First-principles data

With DFT (r2SCAN), we obtain for KAu8Ga14 [P-3m1] a density ρ of 9.18 g/cm3, a formation energy ΔE_cp relative to the most competing phases of 32 meV atom⁻¹, an atomization energy per atom of 3.18 eV atom⁻¹ and a Fermi-level density of states of 0.30 per eV per atom.
Calculations on Mg7Zn3F20 [Pmn21] with DFT (r2SCAN) yield a density ρ of 3.74 g/cm3, a formation energy ΔE_cp relative to the most competing phases of 1 meV atom⁻¹ and an atomization energy per atom of 4.59 eV atom⁻¹.
With DFT (r2SCAN), we obtain for VWRu4CuGe [P4/mmm] a density ρ of 11.87 g/cm3, a formation energy ΔE_cp relative to the most competing phases of 64 meV atom⁻¹, an atomization energy per atom of 5.86 eV atom⁻¹ and a Fermi-level density of states of 0.14 per eV per atom.
Calculations on rock-salt LaAs with r2SCAN+rVV10 yield a density ρ of 6.03 g/cm3, a formation energy ΔE_cp relative to the most competing phases of -270 meV atom⁻¹, an atomization energy per atom of 5.48 eV atom⁻¹ and a Fermi-level density of states of 0.02 per eV per atom. Measurements on it find a cohesive energy of 1039 kJ/mol (heats of formation).
With r2SCAN+rVV10, we obtain for Ag2Sc3AsTe4 [R-3m] a density ρ of 5.84 g/cm3, a formation energy ΔE_cp relative to the most competing phases of 54 meV atom⁻¹, an atomization energy per atom of 4.22 eV atom⁻¹ and a Fermi-level density of states of 0.13 per eV per atom.
With r2SCAN+U, we obtain for Mn2RhO6 [P42/mnm] a density ρ of 5.92 g/cm3 and a formation energy ΔE_cp relative to the most competing phases of 27 meV atom⁻¹.
With r2SCAN+rVV10, we obtain for Rb3O [P63/mcm] a density ρ of 2.13 g/cm3, a formation energy ΔE_cp relative to the most competing phases of 16 meV atom⁻¹, an atomization energy per atom of 2.16 eV atom⁻¹ and a Fermi-level density of states of 0.42 per eV per atom.
With rev-vdW-DF2, we obtain for NbS2 [R-3m] a density ρ of 4.43 g/cm3, a formation energy ΔE_cp relative to the most competing phases of 46 meV atom⁻¹ and a Fermi-level density of states of 0.61 per eV per atom. When NbS2 (rhombohedral, R3m) is measured, the density is 4.4 g/cm³ (298 K).